Simulation summary

crystal, system, functional, remark, (0/2-) charge transition level below the CBM [eV], (0/2-) charge transition level above the VBM [eV]
"O interstitial defect in amorphous InGaZnO4, cooling rate = 270 K/ps", "at a site where it rests at charge 0 as a peroxide ion, with O bonded to Zn at 1.91 Å, Ga at 2.05 Å, and O bonded to Ga at 1.98 Å, Zn at 1.99 Å", DD-PBE0, "a learned potential made the glass; not checked against measurements, and a related check on crystals missed; one site in one model", 1.53, 1.90